Simulation summary

HSE06@PBE predicts that monoclinic ordered GaP₀.₅As₀.₂₅Sb₀.₂₅ in Cm, No. 8 has a calculated electronic band gap of 0.76 eV.